Compound  Symmetry  Functional  Root-mean-square band velocity at EF [10⁵ m/s]  ωp,a [eV]  b-axis plasma frequency [eV]  Plasma frequency ωp along c [eV]
Nb2Ta4W3  P-3m1  r2SCAN meta-GGA  5.71  7.07  7.07  6.21